Computed values

DFT-PBE predicts that Mg₄SeTe₃ (space group Cm) has a shortest Se–X distance (X in the first shell) of 2.628 angstrom and a largest Se–ligand distance in the first coordination shell of 2.667 angstrom.

DFT-PBEsol gives PbCd₆HgSe₈ (space group Pm) a shortest Se–X distance (X in the first shell) of 2.626 angstrom and a largest Se–ligand distance in the first coordination shell of 2.880 angstrom.

rev-vdW-DF2 gives Ge₈SSe₇ (space group Cm) a shortest Se–X distance (X in the first shell) of 2.577 angstrom and a largest Se–ligand distance in the first coordination shell of 2.626 angstrom.

DFT (LDA) predicts that Cu₂In₂SSe₃ (space group C2) has a shortest Se–X distance (X in the first shell) of 2.377 angstrom and a largest Se–ligand distance in the first coordination shell of 2.596 angstrom.

PBE+D3(BJ) predicts that W₄Se₅Te₃ (space group Cm) has a shortest Se–X distance (X in the first shell) of 2.531 angstrom and a largest Se–ligand distance in the first coordination shell of 2.554 angstrom.

DFT-PBEsol predicts that Rb₂GeSe₃ (space group C2/m) has a shortest Se–X distance (X in the first shell) of 2.310 angstrom and a largest Se–ligand distance in the first coordination shell of 2.441 angstrom.

DFT-PBEsol gives Pb₆S₅Se (space group C2/m) a shortest Se–X distance (X in the first shell) of 2.964 angstrom and a largest Se–ligand distance in the first coordination shell of 3.023 angstrom.

DFT-r2SCAN predicts that PbCdSeTe (space group R3m) (+1.6% axial strain along [0001] at fixed cross-section) (remark: doubtful) has a shortest Se–X distance (X in the first shell) of 2.875 angstrom and a largest Se–ligand distance in the first coordination shell of 3.156 angstrom.

PBE+D3(BJ) predicts that HfPtS₂Se₂ (space group Pm) has a shortest Se–X distance (X in the first shell) of 2.527 angstrom and a largest Se–ligand distance in the first coordination shell of 2.720 angstrom.

PBE+D3(BJ) predicts that ZrSnS₂Se₂ (space group P2/m) has a shortest Se–X distance (X in the first shell) of 2.685 angstrom and a largest Se–ligand distance in the first coordination shell of 2.745 angstrom.

DFT-PBEsol gives In₆Se₇ (space group P2₁/m) a shortest Se–X distance (X in the first shell) of 2.650 angstrom and a largest Se–ligand distance in the first coordination shell of 3.093 angstrom.

PBE+D3(BJ) gives Bi₃SbSeTe₅ (space group Cm) a shortest Se–X distance (X in the first shell) of 2.849 angstrom and a largest Se–ligand distance in the first coordination shell of 2.907 angstrom.

DFT-r2SCAN gives Cd₃Zn₂S₃Se₂ (space group Cm) a shortest Se–X distance (X in the first shell) of 2.463 angstrom and a largest Se–ligand distance in the first coordination shell of 2.652 angstrom.

DFT-PBEsol gives KFeSe₂ (space group C2/c) a shortest Se–X distance (X in the first shell) of 2.308 angstrom and a largest Se–ligand distance in the first coordination shell of 2.316 angstrom.

PBE+D3(BJ) gives Hf₄SSe₇ (space group Cm) a shortest Se–X distance (X in the first shell) of 2.663 angstrom and a largest Se–ligand distance in the first coordination shell of 2.682 angstrom.

rev-vdW-DF2 gives MoSeTe (space group Pm) a shortest Se–X distance (X in the first shell) of 2.539 angstrom and a largest Se–ligand distance in the first coordination shell of 2.567 angstrom.

r²SCAN+D3(BJ) predicts that W4S5Se3 (space group Pm) has a shortest Se–X distance (X in the first shell) of 2.521 angstrom and a largest Se–ligand distance in the first coordination shell of 2.531 angstrom.